DFT results

| Compound | Symmetry | Case | Theory | Frequency of the lowest Γ-point optical mode (negative values denote imaginary frequencies) [1/cm] |
|---|---|---|---|---|
| tetragonal AsCu$_3$Te$_4$ | I$\bar{4}$2m | - | PET-OMat-S (machine-learned potential) | 51.04 |
| CuHg2InSe4 | I-4 | -0.5% biaxial strain in the (001) plane | DFT-r2SCAN | 27.46 |
| tetragonal AgNaTe | P4/nmm | - | BEEF-vdW | 33.72 |
| monoclinic Ca$_2$Cl$_3$O$_2$ | C2/m | - | DFT-r2SCAN | 90.80 |
| monoclinic Rb$_2$Te$_5$ | C2/m | - | PET-OMAD-S (machine-learned potential) | 51.50 |
| orthorhombic RuSi (ruthenium monosilicide) | Pnma | - | DFT-HSE06 | 124.7 |
| tetragonal AgScTe$_2$ | P$\bar{4}$2$_1$m | - | PET-OMAD-S (machine-learned potential) | 52.82 |
| hexagonal TiS$_2$ (titanium disulfide) | P6$_3$mc | - | HSE06+D3(BJ) | 36.90 |
| monoclinic AlZn$_2$ | C2/m | - | DFT-PBEsol | 65.86 |
| orthorhombic BaO$_3$ | Aea2 | under 10 GPa pressure | PBE0+SOC | -52.52 |
| tetragonal Cu$_2$Ta | I4/mmm | - | BEEF-vdW | 132.2 |
| tetragonal Ni$_8$Sn | I4/mmm | (001) biaxial strain, ε = +3% | DFT-r2SCAN | 115.7 |